At the PBEsol ΔSCF on r²SCAN+rVV10 geometries level, a Si atom (in C4H13N2Si; bonded to H and 2 N, and to O of the surface) of the adsorbed product of the step O-H* + SiH(NMe2)3 → O-SiH(NMe2)2* + HNMe2 on hydroxylated α-Al$_{2}$O$_{3}$(0001) surface with 5.1 terminal and 5.1 bridging OH groups per nm² (surface coverage 0.73 nm⁻²) (remark: not checked against measurements; the product may have lower forms) shows a Si 2p3/2 core-level shift with respect to Si with H and 3 N neighbors in free SiH(NMe2)3 of 0.33 eV.

At the HSE06 ΔSCF on r²SCAN+rVV10 geometries level, a Si atom (in a molecule with no bond to the surface; bonded to 3 H and N) of intact adsorbed SiH3(NiPr2) on amorphous InGaZnO4 with 6.9 OH per nm² (coverage 0.86 per nm²) (remark: not checked against measurements; one small patch, and a learned potential made the glass; the surface is metastable, as it has a lower form) shows a ΔE$_{B}$(Si 2p3/2) relative to gaseous SiH$_{3}$(NiPr$_{2}$) (reference Si bound to 3 H and N) of -0.67 eV.

At the PBEsol ΔSCF on r²SCAN+rVV10 geometries level, a Si atom (in SiH2; bonded to 2 H, and to 2 O of the surface) of reacted SiH2 (turned into H3OSi (with OH from the slab, on O)) on amorphous HfO$_{2}$ surface at a coverage of 6.7 OH per nm² (surface coverage 0.84 nm⁻²) (remark: not checked against measurements; one small patch, and a learned potential made the glass; other products may be lower; less sure, as electrons probably drifted into a level that the hole pulls down) shows an E$_{B}$(Si 2p3/2) − E$_{B}$(Si 2p3/2 of Si bonded to 2 H in gas-phase SiH$_{2}$) of -2.58 eV.

At the PBEsol ΔSCF on r²SCAN+rVV10 geometries level, a Si atom (in C6H16NSi; bonded to 2 H and N, and to N of the surface) of reacted SiH3(NiPr2) (split into C6H16NSi (on Al and N) and H (on Al)) on clean AlN(10-10) (surface coverage 1.08 nm⁻²) (remark: not checked against measurements; other products may be lower) shows a ΔE$_{B}$(Si 2p3/2) relative to gaseous SiH$_{3}$(NiPr$_{2}$) (reference Si bound to 3 H and N) of 0.01 eV.

At the CCSD(T) with a fixed core hole on r²SCAN+rVV10 geometries level, a Si atom (bonded to H and 3 Cl) of gaseous trichlorosilane (SiHCl3) (gas phase, single molecule) shows an E$_{B}$(Si 2p3/2) − E$_{B}$(Si 2p3/2 of Si bonded to 4 H in gas-phase SiH$_{4}$) of 2.36 eV.

At the PBEsol ΔSCF on r²SCAN+rVV10 geometries level, a Si atom (bonded to 3 O and C) of intact adsorbed Si(nPr)(OMe)3 on pristine ruthenium (0001) substrate (surface coverage 0.63 nm⁻²) (remark: not checked against measurements) shows a core-level Si 2p3/2 binding-energy shift (relative to Si bonded to 3 O and C in gaseous Si(nPr)(OMe)3, after adding the adsorbate-free surface's work function) of 0.42 eV.

According to r²SCAN ΔSCF on r²SCAN+rVV10 geometries, a Si atom (bonded to 3 O and C) of intact adsorbed (3-aminopropyl)triethoxysilane on pristine copper (111) substrate (surface coverage 0.67 nm⁻²) (remark: not checked against measurements; the hole is probably overscreened in this small cell) has a core-level Si 2p3/2 binding-energy shift (relative to Si bonded to 3 O and C in gaseous APTES, after adding the adsorbate-free surface's work function) of -0.05 eV and a final-state (screening) part of the Si 2p3/2 shift (relative to Si bonded to 3 O and C in gaseous APTES, after adding the adsorbate-free surface's work function) of -1.34 eV.

According to HSE06 ΔSCF on r²SCAN+rVV10 geometries, a Si atom (in SiH2; bonded to 2 H, and to C and Si of the surface) of reacted SiH2 (turned into CH5Si (with CH3 from the slab, on Si)) on α-cristobalite SiO2(101) with 2.4 OSiMe3 and 2.4 OH per nm² (coverage 0.61 per nm²) (remark: not checked against measurements; one of several forms of this termination; other products may be lower) has an E$_{B}$(Si 2p3/2) − E$_{B}$(Si 2p3/2 of Si bonded to 2 H in gas-phase SiH$_{2}$) of -3.51 eV.

According to r²SCAN ΔSCF on r²SCAN+rVV10 geometries, a Si atom (in C6H12NSi2; bonded to N and 3 C; one of 2 alike) of reacted SiMe3(NHSiMe3) (split into C6H12NSi2 (on Ti) and 7 × H (on Ti)) on bare Ti(0001) (coverage 0.84 per nm²) (remark: not checked against measurements; other products may be lower) has a core-level Si 2p3/2 binding-energy shift (relative to Si bonded to N and 3 C in gaseous SiMe3(NHSiMe3), after adding the adsorbate-free surface's work function) of -0.70 eV, an initial-state part of the Si 2p3/2 shift (relative to Si bonded to N and 3 C in gaseous SiMe3(NHSiMe3), after adding the adsorbate-free surface's work function) of 1.57 eV and a final-state (screening) part of the Si 2p3/2 shift (relative to Si bonded to N and 3 C in gaseous SiMe3(NHSiMe3), after adding the adsorbate-free surface's work function) of -2.27 eV.

According to HSE06 ΔSCF on r²SCAN+rVV10 geometries, a Si atom (in C4H13N2Si; bonded to H and 2 N, and to O of the surface) of the adsorbed product of the step O-H* + SiH(NMe2)3 → O-SiH(NMe2)2* + HNMe2 on germanium (100) surface (2×1) whose dimers each carry one hydrogen atom and one OH group, with all the groups on the same side of the row (surface coverage 0.78 nm⁻²) (remark: not checked against measurements; the product may have lower forms) has a Si 2p3/2 core-level shift with respect to Si with H and 3 N neighbors in free SiH(NMe2)3 of -0.43 eV.

At the CCSD(T) with a fixed core hole on r²SCAN+rVV10 geometries level, a Si atom (bonded to 3 H and Si; one of 2 alike) of gaseous disilane (Si2H6) (gas phase, single molecule) shows an E$_{B}$(Si 2p3/2) − E$_{B}$(Si 2p3/2 of Si bonded to 4 H in gas-phase SiH$_{4}$) of -0.51 eV.

According to PBEsol ΔSCF on r²SCAN+rVV10 geometries, a Si atom (bonded to 3 H and Si, and to O of the surface) of intact adsorbed Si2H6 on pristine monoclinic ZrO$_{2}$(-111) (surface coverage 0.75 nm⁻²) (remark: not checked against measurements; at best metastable, as a reacted form is lower) has a Si 2p3/2 core-level shift with respect to Si bound to 3 H and another Si in gaseous Si$_{2}$H$_{6}$ of -1.06 eV.

According to HSE06 ΔSCF on r²SCAN+rVV10 geometries, a Si atom (in C6H15O3Si; bonded to 3 O, and to F of the surface) of reacted Si(OEt)4 (split into C6H15FO3Si (with F from the slab, with no bond to the surface) and C2H5O (on Si)) on Si(100)-(2×1) with two F atoms per dimer, one at each end (surface coverage 0.85 nm⁻²) (remark: not checked against measurements; other products may be lower) has a core-level Si 2p3/2 binding-energy shift (relative to Si bonded to 4 O in gaseous Si(OEt)4) of 0.63 eV.

At the HSE06 ΔSCF on r²SCAN+rVV10 geometries level, a Si atom (bonded to 4 F, and to O of the surface) of intact adsorbed SiF4 on hydroxylated (001) face of anatase-phase TiO$_{2}$ bearing 4.7 terminal OH groups per square nanometer (surface coverage 0.78 nm⁻²) (remark: not checked against measurements; the real surface's full reconstruction is left out) shows an E$_{B}$(Si 2p3/2) − E$_{B}$(Si 2p3/2 of Si bonded to 4 F in gas-phase SiF$_{4}$) of -2.46 eV.